First-principles data

Cu₃CeCs₂F₁₂ (R3̄m) | HSE06 | calculated minimum direct band gap: 3.25 eV
Ca<sub>3</sub>Zn<sub>2</sub>P<sub>4</sub> (C2/m) | HSE06 | calculated minimum direct band gap: 0.15 eV | calculated SOC-corrected band gap: 0.10 eV | calculated E<sub>g</sub>^dir (with SOC): 0.15 eV
NaIn<sub>2</sub>AcBr<sub>6</sub> (R3) | HSE06 | calculated minimum direct band gap: 4.21 eV | calculated SOC-corrected band gap: 4.11 eV | calculated E<sub>g</sub>^dir (with SOC): 4.17 eV
C<sub>7</sub>H<sub>12</sub>Ag<sub>3</sub>N<sub>3</sub>O<sub>6</sub>S (P-1) | HSE06 | calculated minimum direct band gap: 4.00 eV | calculated SOC-corrected band gap: 3.83 eV